{"compound": "Rb3ScP2", "space_group": "Ibam", "method": "DFT-HSE06", "calculated E_gap [eV]": 1.38}
{"compound": "tetragonal LuOF", "space_group": "P4/nmm", "method": "DFT-HSE06", "calculated E_gap [eV]": 6.20}
{"compound": "Hg7Ga11Ge7P25", "space_group": "P1", "method": "DFT-HSE06", "calculated E_gap [eV]": 1.28}
{"compound": "BiBO3", "space_group": "R3m", "method": "DFT-HSE06", "calculated E_gap [eV]": 4.46}
{"compound": "orthorhombic MgCN2", "space_group": "Pnnm", "method": "DFT-r2SCAN", "calculated E_gap [eV]": 4.90}
{"compound": "K4ZnAs2", "space_group": "R-3m", "method": "DFT-HSE06", "calculated E_gap [eV]": 1.38}
{"compound": "cubic Li3Sc5Pt4Si4", "space_group": "P-43m", "method": "DFT-r2SCAN", "calculated E_gap [eV]": 0.00}
{"compound": "BeB2S4", "space_group": "I-4", "method": "DFT-HSE06", "calculated E_gap [eV]": 3.30}
{"compound": "MgZn2N2", "space_group": "P-3m1", "method": "DFT-r2SCAN", "calculated E_gap [eV]": 0.69}
{"compound": "tetragonal LuTaO4", "space_group": "P4/nbm", "method": "r2SCANh", "calculated E_gap [eV]": 2.94}
{"compound": "orthorhombic SbOF", "space_group": "C2221", "method": "DFT-PBE", "calculated E_gap [eV]": 2.35}
{"compound": "ilmenite-type NiTiO3", "method": "DFT-PBE", "calculated E_gap [eV]": 1.24}